amorphous HfO₂ with 6.7×10¹⁴ OH/cm², reaction [C5H13O2Si]* + Hf(NEtMe)4 → NEtMe* + [C5H13O2Si]Hf(NEtMe)3* (Hf(NEtMe)4 = tetrakis(ethylmethylamido)hafnium) at a full inhibitor layer of trimethoxy(propyl)silane (bound by Si(nPr)(OMe)3 + H* → SiC5H13O2* + CH4O; 2.5 per nm²), 1.19 nm² periodic slab, gas held at 10 Pa by transition-state theory on r2SCAN+rVV10 (remark: not checked against measurements; from a constrained structure, not a true saddle; one patch of a glass that a learned potential made; the final products' energy is unknown; with estimated vibrations) => log10(net TOF / s⁻¹) at 150 °C, without competing reactions -27.6, log10(net TOF / s⁻¹) at 250 °C, without competing reactions -23.7, log10(net TOF / s⁻¹) at 350 °C, without competing reactions -21.1
amorphous SiO2 with 4.1 OH per nm², reaction O-H* + AlCl3 → O-AlCl2* + HCl at a full inhibitor layer of (dimethylamino)trimethylsilane (bound by SiMe3(NMe2) + H* → SiC3H9* + C2H7N; 2.8 per nm²), less one molecule per cell,, 1.45 nm² cell, gas at 10 Pa by transition-state theory on HSE06-D3(BJ)//r2SCAN+rVV10 (remark: not checked against measurements; one patch of a glass that a learned potential made; the slab has a lower form; with estimated vibrations) => log10(net TOF / s⁻¹) at 150 °C, without competing reactions 4.1, log10(net TOF / s⁻¹) at 250 °C, without competing reactions 4.3, log10(net TOF / s⁻¹) at 350 °C, without competing reactions 4.3
clean Mo(110), reaction InCp → In* + C5H5* (InCp = (cyclopentadienyl)indium), 1.12 nm² periodic slab, gas held at 10 Pa by transition-state theory on r2SCAN+rVV10 (remark: this method missed its lab check on sticking probabilities; a higher saddle may lie on the way; the adsorbed molecule has a nearly broken bond) => log10(net TOF / s⁻¹) at 150 °C, without competing reactions 4.3, log10(net TOF / s⁻¹) at 250 °C, without competing reactions 4.2, log10(net TOF / s⁻¹) at 350 °C, without competing reactions 4.2, log10(net TOF / s⁻¹) at 450 °C, without competing reactions 4.2
a-Si₃N₄ with 4.3 NH₂/nm² and 4.3 NH/nm², reaction N-H* + Hf(OtBu)4 → N-Hf(OtBu)3* + tBuOH (Hf(OtBu)4 = tetrakis(tert-butoxo)hafnium) at a full inhibitor layer of acetylacetone (enol) (bound by Hacac + NH2* → C5H7O2* + NH3; 3.4 per nm²), 1.16 nm² periodic slab, gas held at 10 Pa by transition-state theory on r2SCAN+rVV10 (remark: not checked against measurements; crowded by its periodic images; from a constrained structure, not a true saddle; its edge-sharing tetrahedra may be unusually reactive; one patch of a glass that a learned potential made; other bonds change too; the final products' energy is unknown; the slab has a lower form; with estimated vibrations) => log10(net TOF / s⁻¹) at 150 °C, without competing reactions -89.4, log10(net TOF / s⁻¹) at 250 °C, without competing reactions -73.7, log10(net TOF / s⁻¹) at 350 °C, without competing reactions -63.0
bare W(110), reaction SiH3(nBu) → SiH2(nBu)* + H* (SiH3(nBu) = butylsilane), 1.13 nm² cell, gas at 10 Pa by transition-state theory on rev-vdW-DF2//r2SCAN+rVV10 (remark: this method missed its lab check on sticking probabilities; an upper limit; no saddle was found) => log10(net TOF / s⁻¹) at 150 °C, without competing reactions 4.4, log10(net TOF / s⁻¹) at 250 °C, without competing reactions 4.4, log10(net TOF / s⁻¹) at 350 °C, without competing reactions 4.4, log10(net TOF / s⁻¹) at 450 °C, without competing reactions 4.3
amorphous Al₂O₃ with 7.2×10¹⁴ OH/cm², reaction [C5H7O2]* + Mo(MeCp)(CO)2(NO) → [C5H7O2]Mo(MeCp)(CO)(NO)* + CO (Mo(MeCp)(CO)2(NO) = dicarbonyl(methylcyclopentadienyl)(nitrosyl)molybdenum) at a full inhibitor layer of acetylacetone (enol) (bound by Hacac + OH* → C5H7O2* + H2O; 3.6 per nm²), less one molecule per cell,, 1.11 nm² periodic slab, gas held at 10 Pa by transition-state theory on HSE06-D3(BJ)//r2SCAN+rVV10 (remark: not checked against measurements; an unconfirmed saddle; one patch of a glass that a learned potential made; the slab has a lower form; with estimated vibrations) => log10(net TOF / s⁻¹) at 150 °C, without competing reactions -26.7, log10(net TOF / s⁻¹) at 250 °C, without competing reactions -22.1, log10(net TOF / s⁻¹) at 350 °C, without competing reactions -19.0
clean Ru(0001), reaction HfCp2Cl2 → Hf(C5H5)2Cl* + Cl* (HfCp2Cl2 = dichlorobis(cyclopentadienyl)hafnium) at a full inhibitor layer of (dimethylamino)trimethylsilane (bound by SiMe3(NMe2) → SiC5H14N* + ½ H2; 1.9 per nm²), less one molecule per cell,, 1.57 nm² periodic slab, gas held at 10 Pa by transition-state theory on r2SCAN+rVV10 (remark: not checked against measurements; from a constrained structure, not a true saddle; the product can fall back, so it assumes a further step that takes 1 s; with estimated vibrations) => log10(net TOF / s⁻¹) at 150 °C, without competing reactions 1.4, log10(net TOF / s⁻¹) at 250 °C, without competing reactions 1.3, log10(net TOF / s⁻¹) at 350 °C, without competing reactions 1.1
amorphous WO3 with 4.1 OH per nm² (a model of tungsten's native oxide), reaction Ru(EtCp)2 → C14H17Ru* + H* (by C-H scission; Ru(EtCp)2 = bis(ethylcyclopentadienyl)ruthenium), 1.46 nm² cell, gas at 10 Pa by transition-state theory on optB88-vdW//r2SCAN+rVV10 (remark: r2SCAN+rVV10 missed its lab check on sticking probabilities; a by-product's leaving isn't counted; a higher saddle may lie on the way; an unconfirmed saddle; an upper limit; one patch of a glass that a learned potential made; the product can fall back, so it assumes a further step that takes 1 s; with estimated vibrations) => log10(net TOF / s⁻¹) at 150 °C, without competing reactions -17.8, log10(net TOF / s⁻¹) at 250 °C, without competing reactions -16.4, log10(net TOF / s⁻¹) at 350 °C, without competing reactions -16.0, log10(net TOF / s⁻¹) at 450 °C, without competing reactions -15.8
TiN(100) (clean surface), reaction BuNH2 → C4H10N* + H* (by C-H scission, with the H going to the surface's N; BuNH2 = butylamine), 1.16 nm² periodic slab, gas held at 10 Pa by transition-state theory on rev-vdW-DF2//r2SCAN+rVV10 (remark: this method missed its lab check on sticking probabilities; the product can fall back, so it assumes a further step that takes 1 s; with estimated vibrations) => log10(net TOF / s⁻¹) at 150 °C, without competing reactions -15.1, log10(net TOF / s⁻¹) at 250 °C, without competing reactions -14.8, log10(net TOF / s⁻¹) at 350 °C, without competing reactions -14.6, log10(net TOF / s⁻¹) at 450 °C, without competing reactions -14.5
clean Cu(111), reaction [C5H4N]* + Hf(OtBu)4 → OtBu* + [C5H4N]Hf(OtBu)3* (Hf(OtBu)4 = tetrakis(tert-butoxo)hafnium) at a full inhibitor layer of pyridine (bound by pyridine → C5H4N* + ½ H2; 4.7 per nm²), less one molecule per cell,, 1.48 nm² periodic slab, gas held at 10 Pa by transition-state theory on r2SCAN+rVV10 (remark: not checked against measurements; a surface atom is drawn up, over an unknown barrier; from a constrained structure, not a true saddle; the final products' energy is unknown; with estimated vibrations) => log10(net TOF / s⁻¹) at 150 °C, without competing reactions -32.2, log10(net TOF / s⁻¹) at 250 °C, without competing reactions -26.9, log10(net TOF / s⁻¹) at 350 °C, without competing reactions -23.2
disordered RuO2 layer on Ru(0001), with 3.8 OH per nm² (a model of ruthenium's native oxide), reaction [C2H3O2]* + Ru(tmm)(CO)3 → [C2H3O2]Ru(tmm)(CO)2* + CO (Ru(tmm)(CO)3 = tricarbonyl(trimethylenemethane)ruthenium) at a full inhibitor layer of acetic acid (bound by AcOH + OH* → C2H3O2* + H2O; 3.8 per nm²), less one molecule per cell,, 1.57 nm² cell, gas at 10 Pa by transition-state theory on rev-vdW-DF2//r2SCAN+rVV10 (remark: not checked against measurements; an unconfirmed saddle; its electronic state is in doubt; one patch of a glass that a learned potential made; the reference layer relaxed to a lower form; with estimated vibrations) => log10(net TOF / s⁻¹) at 150 °C, without competing reactions -20.0, log10(net TOF / s⁻¹) at 250 °C, without competing reactions -16.4, log10(net TOF / s⁻¹) at 350 °C, without competing reactions -14.0